Simulation summary

Crystal  Symmetry  Case  Theory  Remark  γ_surf [J m-2]
Zr5Pt3C  P63/mcm  (0001) surface  DFT (r2SCAN)  -  1.92
orthorhombic N₂SiZn (110)  Pna2₁  -  DFT (r2SCAN)  may be polar  2.33
Co3NiAlSi3  P1  (010) surface, no spin  DFT (r2SCAN)  -  2.03
HgInSbTe (110)  Cmmm  -  r2SCAN+rVV10  -  0.13
BaCl₂ (213̄0)  P6̄2m  -  r2SCAN+rVV10  -  0.47
AlTi₂V (100)  Cmcm  -  DFT (r2SCAN)  -  2.13
Co₃Pd₉ScTi₃ (011̄2)  R3̄m  -  DFT (r2SCAN)  -  1.79
BiIrO₆Sc (011̄2)  R3  -  DFT (r2SCAN)  -  0.77
Ca₉Nb₇O₂₄ (011̄2)  R3̄  -  DFT-PBEsol  -  1.24
Ca2CuNiN2  P42/mnm  (001) surface  DFT (r2SCAN)  -  1.37
B₂N₂Nb₅ (131)  Cmmm  -  DFT (r2SCAN)  -  2.41
CuLiTe (311)  F4̄3m  -  r2SCAN+rVV10  -  0.46
BrClGd (010)  Pm  -  r2SCAN+rVV10  -  0.52
Co₄Ni (231)  I4/m  -  DFT (r2SCAN)  -  2.56
BaSrAg2Bi2  Pnnm  (120) surface  r2SCAN+rVV10  -  0.68
N₄NiTh₅ (101̄1)  R3m  spin polarisation off  DFT (r2SCAN)  perhaps lowered by a distortion  1.14
Al₂BeInN₅Si (101̄)  P2₁  -  DFT (r2SCAN)  -  1.81
GaO₁₂SbTi₄ (310)  Fdd2  -  DFT (r2SCAN)  -  0.87
Cu₂OsRe₃S₈ (100)  I4̄2m  -  DFT (r2SCAN)  -  0.52
IrNiO₆Sb (100)  P4₂nm  -  r2SCAN+U  -  1.62
HfTe  I41md  (112) surface  DFT (r2SCAN)  -  1.08
AsGaMgPo (011̄8)  R3m  -  DFT (r2SCAN)  -  0.30
F₈O₁₇P₆Zr₃ (001)  P2₁/m  -  r2SCAN+rVV10  -  0.09
Ag₂CrF₇Ni weberite (110)  -  -  r2SCAN+U  -  0.62